Computed values

r2SCAN gives Cd<sub>2</sub>Zn<sub>5</sub>Te<sub>7</sub> in R3m ((0001) biaxial strain, ε = -0.5%) an a-axis length of 4.381 Å, a c of 76.28 Å, a density ρ of 5.677 g/cc, an average nearest-neighbor distance ⟨d<sub>NN</sub>⟩ of 2.667 Å, a minimum distance from Te to its nearest neighbors of 2.636 Å and a longest Te–X distance (X = first-shell neighbor) of 2.822 Å.
PET-MAD-S 1.6 (machine-learned potential) gives In<sub>4</sub>GaAlAs<sub>6</sub> in Cm a cell volume per atom of 26.5 Å3/atom.